[evGW0@r2SCAN] CaZnOTe (P6₃mc, #186), on the lattice of SrZnOTe: calculated E_gap = 2.91 eV
[HSE06+D3(BJ)] VHfS₄ (P6̄m2, #187): calculated E_gap = 0.00 eV
[DFT-PBEsol] Ba₂N₂H (C2/c, #15), +1% biaxial strain in the (001) plane: calculated E_gap = 0.00 eV
[HISS+SOC] MgZn₂S₃ (P4̄m2, #115): calculated E_gap = 4.13 eV